DFT results

HISS+SOC predicts that an Ag2CdSiS3Se(010) slab (space group Cm) (7.8 Å thick layer) (remark: doubtful: it includes the strain energy of another functional's geometry) has a γ_surf of 0.41 J/m2.

DFT-LDA predicts that an Y5HfP6(010) slab (space group C2/m) (17.6 Å thick layer) (remark: doubtful: it includes the strain energy of another functional's geometry) has a γ_surf of 1.67 J/m2.